| crystal | symmetry | theory | ΔHf [eV/atom] |
|---|---|---|---|
| tetragonal Ca2Au3GaGe4 | #115 | r²SCAN | -0.4 |